Simulation summary

Crystal  Space group  Case  Functional  Remark  Result
intermediate in the aqueous oxidation of the Si-Si bond of SiF2-Si on an edge of a ten-atom cage cut from silicon and capped with H, as on a (100) face (a cluster model of silicon) by H2O2  -  3 further explicit waters, etchant at 1 mol/L, multistep oxidation; at this point: adduct  ωB97M-V/SMD//B3LYP-D4  -  Si–Si(leaving group) Wiberg bond index 0.87; intrinsic atomic orbital partial charge on the central silicon atom 1.22 e; partial charge on the leaving silicon from intrinsic atomic orbital analysis -0.04 e; Wiberg bond order of the new Si–O bond 0.48
adsorbed TaCl2 on Al-terminated Al3Ta(110)  -  -  RPBE//rev-vdW-DF2  the same calculation in rev-vdW-DF2 missed its lab check  formation energy with Ta(s), HCl(g) and H2(g) as reference states -1.79 eV
a single Ir adatom on Cu(110) under 3% of biaxial compression  -  -  r²SCAN+rVV10  not checked against measurements; the adatom is metastable, as it's lower once it enters or rearranges the surface; the adatom is partly embedded, or the surface buckles under it  Ea for hopping along the fast-diffusion direction 0.354 eV; hopping diffusion barrier E_hop along the next-easiest direction after the easiest 2.588 eV; energy barrier for the exchange mechanism with a surface atom 0.045 eV
monoclinic Ga1 In1 O4 Zn1  P2/m  O_i–Mg_Zn complex, Ga and Zn ordered in rows, charge -2  DFT-r2SCAN  such values missed their lab check, which had only other elements  initial-state shift in Ga 2p core-electron binding energy (ΔCEBE) from its perfect-crystal value, for a single atom 2.3 Å from the defect center -0.97 eV; initial-state shift in Zn 2p core-electron binding energy (ΔCEBE) from its perfect-crystal value, for a single atom 2.3 Å from the defect center -0.86 eV; initial-state shift in Zn 2p core-electron binding energy (ΔCEBE) from its perfect-crystal value, for a single atom 2.5 Å from the defect center -0.77 eV; initial-state shift in Ga 2p core-electron binding energy (ΔCEBE) from its perfect-crystal value, for a single atom 2.7 Å from the defect center -0.75 eV; initial-state shift in Zn 2p core-electron binding energy (ΔCEBE) from its perfect-crystal value, for a single atom 3.2 Å from the defect center -0.89 eV; initial-state shift in Ga 2p core-electron binding energy (ΔCEBE) from its perfect-crystal value, for a single atom 3.6 Å from the defect center -0.78 eV
In-Ga-Zn oxide (amorphous, 2:1:2 metal atomic ratio)  -  In atom (neighbours O at 2.03, 2.03, 2.15 and 2.24 Å; nearest metal Zn at 3.01 Å; 2.07 Å from the defect) at an O vacancy (charge +1; the missing O was bonded to 1 In, 1 Ga and 1 Zn; nearest metals Ga at 1.7 Å, Zn at 2.0 Å, In at 2.1 Å, In at 3.3 Å and Zn at 3.4 Å)  DFT-r2SCAN  a learned potential made the glass; the structure isn't a minimum in HSE06; this form is never the stable one in HSE06  s contribution to the local spin moment in the PAW sphere 0.006 electrons; atomic p spin population (PAW sphere) 0.018 electrons; d spin density integrated over the atom's PAW sphere 0.011 electrons
clean Ge(001)-(2×1)  -  reaction BH3(g) → BH2* + H* (dissociative adsorption; BH2 goes to the Ge atom and H to the Ga atom) at the two atoms of one dimer (bare Ge and bare Ga), 2.56 nm² cell  rev-vdW-DF2//r²SCAN+rVV10  not checked against measurements  E_ads before reaction (negative = bound) -1.28 eV; reaction energy from separated reactants to product -0.73 eV; reaction energy relative to the separated reactants, product at the best site found -1.21 eV
reaction MoH2(Cp)* → MoH(Cp)* + H* on Mo(321)  -  -  rev-vdW-DF2  this method puts whole depositions too far uphill  surface reaction energy ΔE, each adsorbate in its own cell -0.13 eV
product complex of the gas-phase abstraction TiCpCl3 + H → TiCpCl2 + HCl  -  doublet  r²SCAN-D4//ωB97X-D3(BJ)  not checked against measurements  ΔH_298 with respect to the isolated reactants -82.4 kJ/mol
baddeleyite-type HfO2  -  O_i center, charge 0, on the O site with 3 Hf at 2.04 to 2.14 Å  DFT-r2SCAN  such values missed their lab check  initial-state shift in O 1s core-electron binding energy (ΔCEBE) from its perfect-crystal value, for a single atom 0.0 Å from the defect center 2.23 eV; initial-state shift in O 1s core-electron binding energy (ΔCEBE) from its perfect-crystal value, for a single atom 1.5 Å from the defect center 2.60 eV; initial-state shift in O 1s core-electron binding energy (ΔCEBE) from its perfect-crystal value, for a single atom 2.5 Å from the defect center -0.12 eV; initial-state O 1s core-level binding energy shift relative to the pristine crystal, averaged over 2 atoms at 2.6 Å from the defect center (lower value of 2 inequivalent site types at that distance) -0.06 eV; O 1s BE shift vs. defect-free bulk in the initial-state approximation (single atom 2.6 Å from the defect centre, higher-valued of 2 environments at this distance) 0.09 eV; initial-state shift in O 1s core-electron binding energy (ΔCEBE) from its perfect-crystal value, for a single atom 2.7 Å from the defect center 0.10 eV
gas-phase dissociative ionization e⁻ + MoO2Cl(OMe) → MoO2Cl⁺ + OCH3 + 2 e⁻  -  -  r²SCAN-D4//ωB97X-D3(BJ)  not checked against measurements  thermochemical threshold at 0 K 13.40 eV
As DB with one Al, one Ga and one In back bond near the Al$_2$O$_3$/As-terminated In$_{0.5}$Ga$_{0.5}$As(001) interface  -  1.0 Å into the In0.5Ga0.5As from interface 2, the lower As-terminated (001) face of In0.5Ga0.5As against Al2O3, total charge 0, reaction: As-H → bare As + H in a nearby bond  RPBE + transition-state theory with a kT/h prefactor  one path at one site in one model; the bonds that change differ from those named; the products have a lower arrangement; not checked against measurements  log10 of the backward rate constant in s⁻¹, including ZPE correction, at 125 °C 6.9; log10 of the backward rate constant in s⁻¹, including ZPE correction, at 400 °C 9.6
In-Ga-Zn oxide (amorphous, 2:3:1 metal atomic ratio)  -  O atom (bonded to 1 In and 2 Ga at 1.81 to 2.13 Å), defect-free, quenched sample 1  HSE06 on r²SCAN geometries  such values missed their lab check; a learned potential made the glass  ¹⁷O QCC (C_Q) 5.47 MHz